Computed values

| Formula | Case | Functional | Remark | Initial-state Zn 1s binding-energy shift (relative to its element's mean in the defect-free film) [eV] | Initial-state Zn 1s binding-energy shift (relative to the same atom without the defect) [eV] |
|---|---|---|---|---|---|
| a-InGaZnO$_4$ at a low density of 5.53 g/cm³ | Zn atom (bonded to 4 O; to 5 O without the defect; 1.74 Å from the defect) at an O vacancy (charge 0; the missing O was bonded to 1 In, 1 Ga and 1 Zn; nearest metals Ga at 1.5 Å, Zn at 1.7 Å, In at 2.1 Å, Ga at 2.8 Å and Ga at 3.3 Å) | r²SCAN | not checked against measurements; a learned potential made the glass; with the core hole its sign may differ | 0.61 | 0.88 |